Calculated properties

| Compound | Space group | Functional | Remark | Cs3Au2Br–Cs3Au2Cl mixing energy (P4/mmm endmembers as reference) [meV/atom] |
|---|---|---|---|---|
| Cs6Au4BrCl | I4/mmm | hybrid DFT (HSE06) | doubtful: it includes the strain energy of another functional's geometry | 1.446 |